DFT results

r²SCAN run on cadmium pyroniobate (Cd2Nb2O7) (I41md) finished: volumetric mass density = 6.16 g/cm³, E_compound − E_competing phases = 11 meV per atom, cohesive energy (E_coh) = 5.52 eV/atom [experimental value: Cd2Nb2O7 (cubic, Fd-3m): density = 6.28 g/cm³ (298 K)]
r²SCAN run on Ti12Li8B32F (P-6m2) finished: volumetric mass density = 3.34 g/cm³, E_compound − E_competing phases = 23 meV per atom, cohesive energy (E_coh) = 5.98 eV/atom, DOS at EF = 0.11 per eV per atom
r²SCAN run on Ti5ScC4N2 (Pmmm) finished: volumetric mass density = 4.85 g/cm³, E_compound − E_competing phases = 71 meV per atom, DOS at EF = 0.16 per eV per atom
r²SCAN run on Rh2Y (P63/mmc) finished: volumetric mass density = 9.27 g/cm³, E_compound − E_competing phases = 35 meV per atom, cohesive energy (E_coh) = 5.74 eV/atom, DOS at EF = 0.60 per eV per atom
r²SCAN run on Li2WO4 (Fd-3m) finished: volumetric mass density = 5.78 g/cm³, E_compound − E_competing phases = 19 meV per atom, cohesive energy (E_coh) = 5.62 eV/atom
r²SCAN run on titanium pyroarsenate (TiAs2O7) (P21/c) finished: volumetric mass density = 3.75 g/cm³, E_compound − E_competing phases = -52 meV per atom, cohesive energy (E_coh) = 4.93 eV/atom
r²SCAN run on MgIr2 (P63/mmc) finished: volumetric mass density = 14.00 g/cm³, E_compound − E_competing phases = 16 meV per atom, cohesive energy (E_coh) = 5.64 eV/atom, DOS at EF = 0.73 per eV per atom
PBEsol run on manganese diboride (MnB2) (P6/mmm) finished: volumetric mass density = 5.72 g/cm³, E_compound − E_competing phases = 93 meV per atom, DOS at EF = 0.17 per eV per atom [experimental value: density = 5.3 g/cm³ (hexagonal, 298 K)]
r²SCAN run on boron trioxide (B2O3) (P-6) finished: volumetric mass density = 1.63 g/cm³, E_compound − E_competing phases = 38 meV per atom, cohesive energy (E_coh) = 6.69 eV/atom [experimental value: B2O3 (amorphous): density = 1.85 g/cm³ (glass); B2O3 (phase not stated): cohesive energy = 754.43 kcal/mol (single crystal, atomization enthalpy at 298.15 K)]
r²SCAN run on NaPd4Si4 (I4/m) finished: volumetric mass density = 5.71 g/cm³, cohesive energy (E_coh) = 4.37 eV/atom, DOS at EF = 0.271 per eV per atom
r²SCAN run on AlGa7P8 (F-43m) finished: volumetric mass density = 3.91 g/cm³, E_compound − E_competing phases = 1 meV per atom, cohesive energy (E_coh) = 3.71 eV/atom
r²SCAN run on B1 yttrium nitride finished: volumetric mass density = 5.83 g/cm³, E_compound − E_competing phases = -334 meV per atom, cohesive energy (E_coh) = 6.41 eV/atom [experimental value: density = 5.9 g/cm³ (cubic, theoretical (fully dense) density), cohesive energy = 1197 kJ/mol, or 6.203 eV per atom (heats of formation)]
r²SCAN+rVV10 run on LaCaSbO (P4/nmm) finished: volumetric mass density = 5.39 g/cm³, E_compound − E_competing phases = 17 meV per atom, cohesive energy (E_coh) = 5.40 eV/atom, DOS at EF = 0.01 per eV per atom
r²SCAN run on V2SiO4 (Fd-3m) finished: volumetric mass density = 4.66 g/cm³, E_compound − E_competing phases = -16 meV per atom, cohesive energy (E_coh) = 6.25 eV/atom
r²SCAN run on MgTe (P42/mnm) finished: volumetric mass density = 3.58 g/cm³, E_compound − E_competing phases = 33 meV per atom, cohesive energy (E_coh) = 3.02 eV/atom [experimental value: MgTe (phase not stated): density = 3.86 g/cm³ (hexagonal), cohesive energy = 571 kJ/mol (heats of formation)]
r²SCAN run on cubic perovskite NbSrO3 (Pm-3m) finished: volumetric mass density = 5.76 g/cm³, E_compound − E_competing phases = 4 meV per atom, cohesive energy (E_coh) = 6.44 eV/atom, DOS at EF = 0.24 per eV per atom